According to HSE06 hybrid DFT, HgPdS2 (space group P21/c, monoclinic) has a theoretical least direct gap of 1.86 eV.